DFT results

pristine Ni(111), ordered monolayer of the alcohol C10H5F17O (R-OH → RO* + ½ H2, R = 1H,1H,2H,2H-perfluorodecyl), 1-molecule cell, 3.21 molecules/nm² by optB88-vdW on rev-vdW-DF2 geometries (remark: not checked against measurements; uncertain by about 0.2 μB) => coating-induced spin moment change of the ferromagnetic slab 0.1 μB per molecule
pristine Co(0001), ordered monolayer of the phosphonic acid C6H6F9O3P (R-PO(OH)2 → RPO3H* + ½ H2, R = 1H,1H,2H,2H-perfluorohexyl), 1-molecule cell, 2.72 molecules/nm² by BEEF-vdW on rev-vdW-DF2 geometries (remark: not checked against measurements; uncertain by about 0.2 μB) => coating-induced spin moment change of the ferromagnetic slab 0.1 μB per molecule